DFT-r2SCAN predicts that trigonal La<sub>3</sub>CuAl<sub>2</sub>O<sub>9</sub> in P-3m1 has an elastic constant C<sub>11</sub> of 380 GPa, an elastic constant C<sub>12</sub> of 119 GPa, an elastic constant C<sub>13</sub> of 111 GPa, an elastic constant C<sub>33</sub> of 387 GPa, an elastic constant C<sub>44</sub> of 123 GPa and an elastic constant C<sub>14</sub> of 10.1 GPa.
DFT-r2SCAN gives monoclinic Ti<sub>3</sub>CO<sub>3</sub> in P2<sub>1</sub>/m a G-modulus of 113 GPa, a Young's modulus (Y) of 278 GPa, a Poisson's ratio σ of 0.22, a calculated density of 4.54 g cm⁻³, a bulk modulus B of 156 GPa and a universal anisotropic index of 0.72.
DFT-r2SCAN predicts that Ti6WRh5 in Cmmm has an EFG tensor eigenvalue V<sub>zz</sub> for W of 0.70 ×10²¹ V/m² and an asymmetry parameter of the electric field gradient at W of 0.61.
DFT-r2SCAN gives tetragonal Cu<sub>4</sub>NiS<sub>4</sub> in I-42m a bulk modulus B of 86 GPa.
DFT-r2SCAN gives monoclinic SrCuSi<sub>2</sub> in P2<sub>1</sub>/m an unsigned quadrupole coupling constant (QCC) of Cu of 10.5 MHz and a highest-frequency Cu NQR line of 5.48 MHz.
r²SCAN+rVV10 shifted to the HSE06 gap predicts that triclinic C<sub>17</sub>H<sub>13</sub>Cl<sub>2</sub>NO<sub>4</sub> in P-1 has a n (λ = 589 nm, E at 30° to a) of 1.66, a refractive index (589 nm, 34° from c) of 1.86 and an index of refraction at 589 nm along a principal axis tilted 55° from b of 2.05.
DFT-r2SCAN predicts that monoclinic Pd<sub>8</sub>Cu<sub>2</sub>Sb in C2/m has an interband ε<sub>2</sub> at 3 eV of 11 and an interband ε<sub>2</sub> at 5 eV of 5.5.
DFT-r2SCAN gives cubic YPdPtSn in F-43m a mean Y Bader volume of 13.6 Å^3, a mean Pd Bader volume of 19.9 Å^3, a mean Pt Bader volume of 24.0 Å^3 and a mean Sn Bader volume of 19.7 Å^3.